When the (10$\bar{1}$1) facet of rhombohedral YScO$_{2}$ (yttrium scandium oxide) in #166 is calculated with DFT (r2SCAN), the surface energy is 1.19 J/m².

When the (100) facet of orthorhombic AgInS$_{2}$ is calculated with DFT (r2SCAN), the surface energy is 0.44 J/m².

We ran DFT (r2SCAN) on the (001) facet of monoclinic Sm$_{2}$Co$_{2}$Si$_{2}$B in #12 (no spin) and found that its surface energy is 1.16 J/m².

We ran DFT (r2SCAN) on the (102) surface of InAl4N5 in P21 and found that its surface energy is 2.14 J/m².

When the (101) surface of CoBr2 in Pnnm is calculated with r²SCAN+rVV10, the surface energy is 0.28 J/m².

When the (20-1) surface of NiCr2S4 in C2/m is calculated with DFT (r2SCAN), the surface energy is 0.58 J/m².

When the (10$\bar{1}$4) facet of β-Ca$_{3}$N$_{2}$ is calculated with DFT (r2SCAN), the surface energy is 1.07 J/m².

When the (10$\bar{1}$1) facet of hexagonal U$_{2}$Os$_{3}$Si (uranium osmium silicide) in #194 is calculated with DFT (r2SCAN), the surface energy is 1.97 J/m².

We ran DFT (r2SCAN) on the (310) surface of Ru2O5 in C2/c and found that its surface energy is 1.19 J/m².

We ran DFT (r2SCAN) on the (001) facet of tetragonal Ta$_{3}$BC$_{2}$ in #141 and found that its surface energy is 1.57 J/m².

When the (111) facet of cubic Ta$_{6}$ReAu intermetallic in #200 is calculated with DFT (r2SCAN), the surface energy is 2.81 J/m².

We ran DFT (r2SCAN) on the (101) facet of tetragonal KBa$_{3}$La$_{4}$V$_{8}$O$_{24}$ in #123 and found that its surface energy is 1.24 J/m².